Simulation summary

Crystal & System & Method & Remark & ΔE$_{B}$(Zn 1s, initial state) with respect to the pristine-film Zn average [eV] & Initial-state zinc 1s core-electron binding energy minus that of the same atom without the defect [eV] \\
\hline
amorphous InGaZnO4 of low density (5.24 g/cm³) & Zn atom (bonded to 4 O; 3.70 Å from the defect) at interstitial H (charge -1; as a hydroxyl; nearest metals In at 2.6 Å, Zn at 2.6 Å, Ga at 3.0 Å, Ga at 3.0 Å and Ga at 3.1 Å) & DFT (r2SCAN) & not checked against measurements; a learned potential made the glass; metals trap two of the electrons, and in HSE06 such forms are almost never as stable as charge +1; without the cell's charged background, about 0.2 eV higher per unit of positive charge; with the core hole its sign may differ & -0.25 & 0.14 \\